Computed values

tetragonal Ba4ZrTiSn2O12 (I4/mmm, no. 139); SevenNet-l3i5 (machine-learned potential); transverse sound velocity vt of the polycrystalline aggregate 3.774 km s⁻¹; θD from elastic constants 512.0 K
fct iron platinum, (101) facet, 17.5 Å thin film; WC (remark: doubtful: it includes the strain energy of another functional's geometry); surface formation energy 2.08 J m-2
Ta2NbC3 (P-3m1), neutral C vacancy (next to 6 Ta), 24-atom cell; optB88-vdW; near-Fermi-level density of states (DOS, window half-width ≈ 0.4 eV) 0.369 states/eV per atom
AsGaSe2Te (Cm), sheet, 2 layers; LDA (remark: doubtful); work function φ 5.56 eV
monoclinic Ga2AlSb3 (Cm, no. 8), point defect Vac(Sb)[0] (next to 2 Al and 2 Ga), 30 atoms per supercell, pure elements as reference; r2SCAN (remark: doubtful); E_form 3.49 eV
rhombohedral In2CS (R3m, no. 160), (11-20) facet, 5.8 Å thin film; r2SCAN; EA 4.26 eV
cubic palladium diselenide (Pa-3, no. 205), point defect Vac(Pd)[0], 24-site supercell, μ_Pd at the Pd-rich limit; optB88-vdW (remark: doubtful: it includes the strain energy of another functional's geometry); E_form 0.31 eV
hexagonal cesium cadmium bromide, (10-10) facet, 19.8 Å thin film; r2SCAN+D4 (remark: doubtful: it includes the strain energy of another functional's geometry); surface formation energy 0.13 J m-2
orthorhombic Si6C5Ge (Pmm2, no. 25), point defect Ga(Si) (site 2 of 4), with 4.17% gallium; r2SCAN; near-Fermi-level density of states (DOS, window half-width ≈ 0.4 eV) 0.051 states/eV per atom
trigonal W4S7Te (P3m1, no. 156), point defect Cl(S) (site 2 of 7), 1/21 substitution; PBE+D3(BJ); substitution energy E_sub 1.75 eV
tetragonal CdZnSe2 (P-4m2, no. 115), point defect Mg(Zn), 1/8 substitution; PET-OMAD-S (machine-learned potential); substitution energy E_sub -1.10 eV
rhombohedral Hg2SeTe (R3m, no. 160), point defect Cu(Hg) (next to 1 Se and 3 Te), 1/14 substitution; PBEsol; substitution energy E_sub 0.21 eV
tetragonal bismuth oxybromide (P4/nmm, no. 129), point defect Vac(Bi)[0], 24-atom simulation cell; rVV10; mean outward relaxation of the nearest neighbours around the defect 0.233 Å; largest displacement magnitude among host-lattice atoms 0.234 Å
C54 titanium digermanide (Fddd, no. 70), point defect Al(Ge), 1/24 substitution; r2SCAN+D3(BJ); near-Fermi-level density of states (DOS, window half-width ≈ 0.4 eV) 0.365 states/eV per atom
orthorhombic Hf2ZrC3 (Immm, no. 71), (001) facet, 4.9 Å thin film; LDA; near-Fermi-level density of states (DOS, window half-width ≈ 0.2 eV) 0.517 states/eV per atom
Li5TaO5 (C2/m), neutral Ta interstitial, 33-atom cell; PBEsol; largest displacement magnitude among host-lattice atoms 2.668 Å